r2SCAN+rVV10 with HSE06 band edges run on Fm-3m NaCl(100) on top of Cmcm Ta3N5(001) finished: VBM of the film relative to the substrate = -2.51 eV, CBM of the film relative to the substrate = 1.94 eV
r2SCAN+rVV10 run on P63/mmc Ru(0001) on a P21 Te2O5(100) substrate, fit 2 (remark: this method failed a lab check: work of separation) finished: work of interfacial separation = 2.53 J m-2
DFT (r2SCAN) run on Tb on GaP(110) finished: γ_int = -2.93 J m-2
a dielectric-dependent hybrid+SOC run on β-Al1.25Ga0.75O3/β-Al0.25In0.25Ga1.5O3 on β-Ga2O3(010) (remark: this method failed a lab check: barrier for holes) finished: VBM of the first layer relative to the second layer = -0.0544 eV
r2SCAN+rVV10 run on Fm-3m Ag(111) on a P312 SrGeTeO6(0001) substrate (remark: this method failed a lab check: work of separation) finished: work of interfacial separation = 0.400 J m-2
r2SCAN+rVV10 with HSE06 band edges run on R-3m Ba3Nb2O8(0001) contacted by R-3m PdCoO2(0001) (remark: this method failed a lab check: a barrier's change between two metals on one substrate) finished: electron barrier height = 1.69 eV, hole barrier height = 4.50 eV
r2SCAN+rVV10 run on Fd-3m YRh2(100) on a P21/c Ca3WO6(010) substrate finished: shortest interatomic distance across the interface = 2.09 angstrom, interface dipole potential = 0.419 eV
r2SCAN+rVV10 run on Fm-3m Pd(100) on a P4/nmm ThOS(001) substrate finished: shortest interatomic distance across the interface = 2.47 angstrom, interface dipole potential = 0.191 eV
r2SCAN+rVV10 run on MgCl2/CdPSe3 van der Waals heterostructure finished: interlayer binding energy = 10.0 meV Å⁻², vdW gap width = 3.48 angstrom, interface dipole energy = -0.0742 eV
a dielectric-dependent hybrid+SOC run on NaNbO3–CaZrxTi1−xO3 (x = 0.75) heterointerface, (001) orientation, at the in-plane lattice constant of CaZr0.75Ti0.25O3 (remark: this method failed a lab check: barrier for electrons) finished: CBM of the second layer relative to the first layer = 1.27 eV
r2SCAN+rVV10 run on P-6m2 WC(10-10) on a F-43m AlSb(100) substrate, fit 2 finished: shortest interatomic distance across the interface = 2.09 angstrom, interface dipole potential = 0.151 eV
a dielectric-dependent hybrid+SOC run on SrZrO3–PbZrO3 heterointerface, (001) orientation, at the in-plane lattice constant of NdScO3 (remark: this method failed a lab check: barrier for electrons) finished: CBM of the second layer relative to the first layer = -1.21 eV